* CH2 on Ru(0001) with 1.3 hfac nm⁻² preadsorbed, 1.59 nm² cell, hfac: hexafluoroacetylacetonate: rev-vdW-DF2 (remark: this method missed its lab check on clean surfaces; the clean surface's cell may differ in width) adsorption energy relative to that on the clean surface (positive = destabilized) -0.05 eV
* MoCl4 adsorbed on Mo(321) precovered with 7.2 CO per nm², 1.11 nm² cell: rev-vdW-DF2 (remark: this method missed its lab check on clean surfaces; the layer rearranges into a higher form than its reference, and a lower one may exist; an adsorbed state may be short-lived; it may split as it lands) adsorption energy relative to that on the clean surface (positive = destabilized) 2.06 eV
* CH3(ad) on a Rh(111) slab preloaded with 1.9 C5H4Et groups per nm², simulation cell of 1.57 nm² in the surface plane: r2SCAN+rVV10//rev-vdW-DF2 (remark: the same calculation in rev-vdW-DF2 missed its lab check on clean surfaces; the slab's lower magnetic state isn't used; the clean surface's cell may differ in width) adsorption energy relative to that on the clean surface (positive = destabilized) 0.22 eV